First-principles data

fluorinated monoclinic HfO2(-111), with 18.3 F per nm², reaction Hf(NMe2)* + 3 F* → Hf vacancy + HfF3(NMe2)(g) at a top Hf atom (originally bonded to already come out onto the surface, 6.3 Å from its site, and has 6 F), in a rebuilt form of the surface, 1.31 nm² cell / ωB97M-V//r²SCAN+rVV10 (remark: not checked against measurements; the surface has many rebuilt forms, and lower ones may exist; the surface is metastable, as it has a lower form) / desorption energy of the volatile etch product 3.10 eV
a-Al2O3 surface, F surface density 7.2 nm⁻², reaction Al(Me2amd)* + 2 F* → Al vacancy + AlF2(Me2amd)(g) (Me2amd = N,N'-dimethylacetamidinate) at a top Al atom (originally bonded to 2 O and 2 F), cell area 1.11 nm² / rev-vdW-DF2//r²SCAN+rVV10 (remark: not checked against measurements; one patch of a glass that a learned potential made; the surface is metastable, as it has a lower form) / desorption energy of the volatile etch product 2.68 eV
amorphous AlF3, reaction Al(NMe2)* + 2 F* → Al vacancy + AlF2(NMe2)(g) at a top Al atom (originally bonded to 5 F), cell area 1.39 nm² / RPBE//r²SCAN+rVV10 (remark: not checked against measurements; one site of one small amorphous model) / desorption energy of the volatile etch product 1.79 eV
fluorinated m-HfO2(-111) with 18.3 F/nm², reaction HfCl3* + F* → Hf vacancy + HfFCl3(g) at a top Hf atom (originally bonded to already come out onto the surface, 6.3 Å from its site, and has 6 F), on a reconstructed surface, cell area 1.31 nm² / r²SCAN+rVV10 (remark: not checked against measurements; the surface has many rebuilt forms, and lower ones may exist; the surface is metastable, as it has a lower form) / desorption energy of the volatile etch product 2.68 eV